Computed values

[HSE06+D3] CS2 (#136): lowest optical phonon at the zone centre (negative if imaginary) = 36.38 cm⁻¹
[r2SCAN] Bi2Ir2O7 pyrochlore, -1.6% [111] uniaxial strain: volume = 13 Å³/atom